DFT results

Co2PdSiO4 (Fmm2), +3% biaxial strain in the (001) plane | mBEEF | net magnetization: 0.75 μ_B/atom
HfNbSe2Te2 (C2/m, #12) | rev-vdW-DF2 | density of states within about 0.2 eV of the Fermi energy: 0.496 states/eV per atom
Nb4W2RuCu (R-3m, #166) | DFT-HSE06 | calculated band gap: 0.00 eV
Y2PdAg (Fm-3m, #225), in the Sc2PdAg lattice | PET-OMat-S (machine-learned potential) | modulus of rigidity (Hill average): 34.04 GPa | VRH Young's modulus: 95.28 GPa | C11: 178.4 GPa | C12: 147.4 GPa | C44: 57.25 GPa | Poisson's ratio νH in the Hill approximation: 0.399
TaNbWMo (F-43m, #216) | DFT-PBEsol | ΔHf: -0.12 eV per atom
Ag5HF4 (R-3m, #166) | DFT-PBEsol | cell volume per atom: 12.9 Å³ per atom
TiPtSi (P-62m, #189) | DFT-PBEsol | cell volume per atom: 14.6 Å³ per atom
UPd2Sn2 (I4/mmm, #139) | DFT-PBEsol | density ρ: 10.87 g/cm^3 | avg. NN distance rNN: 2.755 Å | length of lattice vector a: 4.326 Å | unit-cell parameter c: 11.24 Å | average nearest-neighbor distance at the 5-coordinate Sn site: 2.627 Å
CsGaSe2 (C2/c, #15) | rSCAN | calculated band gap: 2.91 eV
HgZr2Mo (P4/mmm), on the lattice of MgZr2Mo | DFT-r2SCAN | density of states within about 0.2 eV of the Fermi energy: 0.779 states/eV per atom | mean carrier speed at the Fermi energy: 3.799 10⁵ m/s
BaCaBiBr (R-3m, #166), -4.5% uniaxial deformation along [1-100] | TASK | hole conductivity effective mass (directional harmonic mean): 1.350 m_0
Au4Cu3Li (I4/mmm, #139) | DFT-HSE06 | cell volume per atom: 14.8 Å³ per atom
ZrNiBi (Cmcm, #63) | rev-vdW-DF2 | density of states within about 0.2 eV of the Fermi energy: 0.637 states/eV per atom
VTe (Cmcm, #63), +1% (001) biaxial strain | PBEsol+DMFT | largest screened d-shell local moment in the paramagnetic phase: 2.581 μB | largest instantaneous d-shell magnetic moment: 2.887 μB
Zr2Sn2S5Se3 (P3m1, #156), at a pressure of 2 GPa | optB88-vdW | calculated smallest direct gap: 1.219 eV
URhGa5 (P4/mmm, #123), +1.6% uniaxial deformation along [100] | r²SCAN+SOC | calculated band gap: 0.00 eV
Sc2PAs (P6_3/mmc, #194) | DFT-HSE06 | K0: 98 GPa
cubic CaSiO3 perovskite (Pm-3m), -2.25% biaxial strain in the (001) plane | rMGGAC (remark: doubtful: the run may have ended in a false, metastable or unconverged electronic or spin state) | electron effective mass: 0.40 m_0
K2SnAs2 (Ibam) | DFT-PBEsol | cell volume per atom: 33.3 Å³ per atom
Ga3AlPAs3 (P3m1, #156), +1% (10-10) biaxial strain | DFT-PBEsol | electron effective mass: 0.07 m_0
Sc3InN4 (C2/c, #15), -1.5% (001) biaxial strain | DFT-r2SCAN | distance from nitrogen to the furthest atom in its first coordination sphere: 2.310 Å | lattice strain perpendicular to the (001) planes: 0.690 %
PtAs (P6_3/mmc, #194) | RPA@r²SCAN | ΔHf: -0.22 eV per atom
Ba2Ni3O8 (C2/m, #12) | DFT-HSE06 | calculated smallest direct gap: 2.457 eV
Fe6PtPd (Cm, #8) | DFT-PBEsol | cell volume per atom: 12.4 Å³ per atom